Simulation summary

monoclinic ZrO₂, cobalt substitutional on zirconium, charge -2, spin 3/2, about C1 symmetry, nucleus: Co with 6 O at 2.06 to 2.32 Å, part of the defect and with the most spin | HSE06 hybrid DFT (remark: not checked against measurements) | ⁵⁹Co NQCC 62.7 MHz | asymmetry parameter of the electric-field-gradient (EFG) tensor 0.82
zircon-type HfSiO₄, cobalt substitutional on hafnium, charge -3, spin 1, about C2v symmetry, nucleus: Co with 6 O at 2.15 to 2.28 Å, part of the defect and with the most spin | PBEsol on HSE06 geometries (remark: not checked against measurements) | ⁵⁹Co NQCC -40.5 MHz
aluminum nitride AlN, cobalt substitutional on aluminum, charge +1, spin 5/2, about C3v symmetry, nucleus: Co with 4 N at 1.90 Å, part of the defect and with the most spin | PBEsol on HSE06 geometries (remark: not checked against measurements) | ⁵⁹Co NQCC 10.2 MHz